At the HSE06-D3(BJ)//r2SCAN+rVV10 level, the reaction Ga (adatom) + Al (top layer) → Ga (top layer) + Al (adatom) (an adatom's exchange into the top layer) on bare AlN(101̄0) (surface cell area 1.23 nm²) (remark: not checked against measurements) shows a reaction energy of 1.79 eV and an E_rxn to the product, at the best site located of 1.55 eV.
At the rev-vdW-DF2 level, cyclo[CCH(O)CHCHCHCH]* + O* → cyclo[CCCH(O)CHCHCH]* + OH* on Ru(101̄1) (remark: not checked against measurements) shows a reaction energy E_rxn, non-interacting separate adsorbates of 0.55 eV.
According to HSE06-D3(BJ)//r2SCAN+rVV10, the reaction N-H* + MoCp2H2 → N-MoH(C5H5)2* + H2 (MoCp2H2 = bis(cyclopentadienyl)dihydridomolybdenum) at a full inhibitor layer of acetylacetone (enol) (bound by Hacac + NH2* → C5H7O2* + NH3; 3.4 per nm²), less one molecule per cell, on amorphous Si₃N₄, surface groups: 4.3 NH₂/nm² + 4.3 NH/nm² (1.16 nm² surface unit cell) (remark: not checked against measurements; its edge-sharing tetrahedra may be unusually reactive; one patch of a glass that a learned potential made; the separated products may be too high; the slab has a lower form) has a ΔEr for non-interacting reactants going to non-interacting products of 1.16 eV.
According to r2SCAN+rVV10//rev-vdW-DF2, the reaction SiH2OC(CH3)(CHC(CH3)(O))* → acac* + SiH2* on Ir(111) (acac: acetylacetonate) (remark: not checked against measurements; a pose with a barely broken bond is lower) has a reaction energy E_rxn, non-interacting separate adsorbates of 0.15 eV.
According to r2SCAN+rVV10//rev-vdW-DF2, *CHCHCCHO → *CHCHCCH + *O over Cu(111) (remark: not checked against measurements) has a reaction energy E_rxn, non-interacting separate adsorbates of 0.67 eV.
At the RPBE//r2SCAN+rVV10 level, the reaction Hacac → acac* + H* (by O-H scission, with the H going to the surface's N; Hacac = acetylacetone (enol)) on bare TiN(100) (1.16 nm² cell) (remark: not checked against measurements) shows a ΔE_rxn (separated reactants → adsorbed products) of 0.34 eV.
According to optB88-vdW//rev-vdW-DF2, the TiSi₂(131) surface step SiH₂F(ad) → SiH₂(ad) + F(ad) (Strukturbericht C54, Si/Ti-terminated, cell edges a < b < c) (remark: not checked against measurements) has a reaction energy E_rxn, non-interacting separate adsorbates of -0.62 eV.
At the HSE06-D3(BJ)//r2SCAN+rVV10 level, the etch step HCl(g) → Cl (held as an anion, near the surface but with no covalent bond to it) + H (on 1 O) (HCl splitting its H-Cl bond, starting over Ga and O) on amorphous InGaZnO₄ slab with an areal density of 6.9 OH per nm² (surface unit cell of 1.16 nm²) (remark: not checked against measurements; one patch of a glass that a learned potential made; the surface is metastable, as it has a lower form) shows a reaction energy from the separated reactants to the product of -1.10 eV.
At the rev-vdW-DF2//r2SCAN+rVV10 level, the reaction O-[C5H13O2Si]* + Hf(OtBu)4 → O-Hf(OtBu)3* + [C5H13O2Si]OtBu* (Hf(OtBu)4 = tetrakis(tert-butoxo)hafnium) at a full inhibitor layer of trimethoxy(propyl)silane (bound by Si(nPr)(OMe)3 + H* → SiC5H13O2* + CH4O; 2.5 per nm²) on amorphous HfO₂ with 6.7 OH per 100 Å² of surface (1.19 nm² surface unit cell) (remark: not checked against measurements; one patch of a glass that a learned potential made; other bonds change too) shows a ΔE_rxn (separated reactants → adsorbed products) of 1.72 eV.
According to r2SCAN+rVV10//rev-vdW-DF2, the dissociation step *CHCHC → *CHC + *CH on O/Rh(111) with 7.9 O atoms per nm² already on the surface (1.01 nm² surface supercell) (remark: not checked against measurements; the layer rearranges into a higher form than its reference, and a lower one may exist; the search may have missed a lower arrangement of the layer; the slab's lower magnetic state isn't used) has a reaction energy E_rxn, non-interacting separate adsorbates of 0.37 eV.
At the rev-vdW-DF2 level, the reaction PO* → O* + P* on Al/Ni-terminated NiAl(110) (remark: not checked against measurements) shows a reaction energy E_rxn, non-interacting separate adsorbates of -0.85 eV.
At the RPBE//rev-vdW-DF2 level, the reaction Mo((CH3)3CN)(N(CH3)2)2* → Mo((CH3)3CN)(N(CH3)2)* + N(CH3)2* on Si-terminated hexagonal MoSi2(10-11) (remark: this method puts whole depositions too far uphill) shows a reaction energy E_rxn, non-interacting separate adsorbates of -0.27 eV.